Computed values

[r2SCAN] Ti2C [P42/mnm], (110) surface: work function Φ = 3.48 eV
[PBEsol] AgIn3 [Pm-3m], (111) surface: work function Φ = 4.01 eV
[r2SCAN] hexagonal Na2In3Ge3(10-10) [P63cm]: work function Φ = 3.85 eV
[PBEsol] LiPtAl2 [Fm-3m], (221) surface: work function Φ = 3.82 eV